First-principles data

| Crystal | Case | Functional | Remark | Solute-to-nearest-Ta distance for the O solute [Å] | Solute-to-nearest-Ru distance for the O solute [Å] | Solute-to-nearest-N distance for the O solute [Å] | q_Bader of the O solute [e] | Voronoi cell volume of the O solute [Å³] |
|---|---|---|---|---|---|---|---|---|
| O at the Ru(0001)/Ta-terminated WC-type TaN(0001) coincidence interface | lowest-energy site, one solute atom per 1.01 nm², 16:13 surface unit cell match, twist angle 13.9°, TaN strain 2.2% and 2.2% | r²SCAN | an idealized interface, with no sites tried inside the TaN | 2.05 | 2.42 | 2.72 | -1.25 | 11.0 |